Q: What does HSE06 hybrid DFT give for Ti2InN [R-3m, #166]?
A: The bulk modulus is 159 GPa.